1. InAl7N8 (Cm), Mg on In's site, an ordered alloy: r²SCAN Bader charge of the Mg atom (defect charge -1) 1.69 e
2. (110) MgF2, top Mg atom (originally bonded to 5 F) carrying 1 NMe2 (the surface has 1 F fewer), in-plane supercell area: 1.58 nm2: r2SCAN+rVV10 Bader charge of the Mg atom 1.78 e, total Bader charge of the ligands -0.83 e, outward displacement of the Mg atom 0.15 Å, length of the Mg atom's shortest bond to the surface 2.03 Å, number of the Mg atom's remaining bonds to the surface 5
3. (10-14) MgCl2, top Mg atom (originally bonded to 5 Cl) carrying 1 Br (the surface has 1 Cl fewer), in-plane supercell area: 1.56 nm2: r2SCAN+rVV10 Bader charge of the Mg atom 1.73 e, outward displacement of the Mg atom 0.02 Å, length of the Mg atom's shortest bond to the surface 2.39 Å, number of the Mg atom's remaining bonds to the surface 4
4. bare GaN (10-10) slab subjected to +3.0% in-plane strain, neutral Mg atom on Ga's site, 1.40 nm² simulation cell: r2SCAN+rVV10 (remark: a carrier lies partly on the slab's underside) Bader charge of the Mg atom (in the top atomic layer) 1.70 e, Bader charge of the Mg atom (in the second atomic layer) 1.70 e, Bader charge of the Mg atom (in the third atomic layer) 1.69 e, Bader charge of the Mg atom (in the fourth atomic layer) 1.70 e
5. tetragonal O4SiZr (I41/amd, tetragonal), Mg_{Zr}: r²SCAN (remark: this charge state isn't settled) Bader charge of the Mg atom (defect charge +1) 1.78 e
6. triclinic HfO4Zr (P-1, triclinic), Mg_{Hf}, ordered alloy: r²SCAN (remark: this charge state isn't settled) Bader charge of the Mg atom (defect charge +1) 1.77 e
7. zinc blende SeZn (F-43m, cubic), Mg_{i}: r²SCAN Bader charge of the Mg atom (defect charge +2) 1.66 e
8. unpassivated clean AlN(11-20) surface, reaction Mg (adatom) + Al (top layer) → Mg (top layer) + Al (adatom) (incorporation of an adatom), 1.07 nm² simulation cell: r2SCAN+rVV10 Bader charge of the Mg atom (as an adatom) 0.73 e, Bader charge of the Mg atom (in the top layer) 1.70 e